optB88-vdW//rev-vdW-DF2 predicts that the cubic IrAl(210) surface (space group Pm-3m) (outer planes as cut: Al/Ir/Al/Ir at depths of 0.0/0.7/1.3/2.0 Å) (remark: not checked against measurements) has a work function of 4.3 eV. rev-vdW-DF2 gives the hexagonal WAl5(10-11) surface (space group P6322) (outer planes as cut: Al/Al/Al/W at depths of 0.0/0.3/0.7/1.0 Å) (remark: not checked against measurements; the surface reconstructs far from this termination) a work function of 4.4 eV. r2SCAN+rVV10//rev-vdW-DF2 gives the (131) surface of ScSi (space group Cmcm) (outer planes as cut: Sc/Si/Si/Sc at depths of 0.0/0.3/0.4/0.7 Å, axes: 4.0 × 9.9 × 3.7 Å) (remark: not checked against measurements) a work function of 3.6 eV. DFT (PBEsol) gives the cubic platinum(111) surface (space group Fm-3m) (unreconstructed) (remark: not checked against measurements) a work function of 5.8 eV. Experimentally, it has a work function of 5.7 eV (single crystal, (111) face, photoemission). LDA on rescaled PBEsol geometries predicts that the hexagonal titanium(01-19) surface (space group P63/mmc) (unreconstructed, vicinal to (0001)) (remark: not checked against measurements) has a work function of 4.2 eV. Experiment gives Ti (phase not stated) a work function of 4.16 eV (thermal work function, thermionic). DFT (PBEsol) gives the nickel disilicide(110) surface (fluorite structure, unreconstructed, terrace ending in a whole Si-Ni-Si layer, vicinal to (111), lowest-energy edge termination in PBEsol at midway chemical potentials, whose least coordinated atom is Ni with 6 neighbours, stoichiometric) (remark: not checked against measurements) a work function of 4.7 eV. RPBE//rev-vdW-DF2 predicts that the orthorhombic Rh2Si(001) surface (space group Pnma) (outer planes as cut: Rh/Rh/Si/Rh at depths of 0.0/1.0/1.3/2.0 Å, axes: 5.5 × 3.9 × 7.4 Å) (remark: not checked against measurements) has a work function of 4.1 eV. r2SCAN+rVV10 on rescaled PBEsol geometries gives the tungsten disilicide(210) surface (C11b structure, unreconstructed, vicinal to (110)) (remark: not checked against measurements) a work function of 4.8 eV.